r²SCAN ΔSCF on r²SCAN+rVV10 geometries run on OH- and H-passivated Si(100)-2×1 (one of each per dimer, OH lining one side of the row and H the other), surface Si atom (bonded to 3 Si, and to Si of the adsorbate; 1.5 Å below the adsorbate-free surface's top heavy atom) beside reacted Si2H6 (split into SiH3 (on Si) and H4OSi (with OH from the slab, with no bond to the surface)), surface coverage 0.85 nm⁻² (remark: its lab check passed, but had no case like this; other products may be lower) finished: Si 2p3/2 core-electron binding energy (CEBE) from the adsorbate-free substrate's vacuum level on a scale anchored to one measured line = 103.71 eV, ΔEB(Si 2p3/2) relative to the substrate line = 0.14 eV, Si 2p3/2 BE shift from the substrate line (initial-state part only) = 0.01 eV, screening component of the substrate-referenced silicon 2p3/2 binding-energy shift = 0.13 eV
HSE06 ΔSCF on r²SCAN+rVV10 geometries run on OH-terminated α-cristobalite SiO2(101) bearing 4.9 single Si–OH groups per square nanometer, Si atom (in a molecule with no bond to the surface; bonded to O and 3 C) of intact adsorbed SiMe3(OMe), surface coverage 0.61 nm⁻² (remark: its lab check passed, but had no case like this) finished: Si 2p3/2 core-electron binding energy (CEBE) from the adsorbate-free substrate's vacuum level on a scale anchored to one measured line = 106.51 eV, ΔEB(Si 2p3/2) relative to the substrate line = -2.18 eV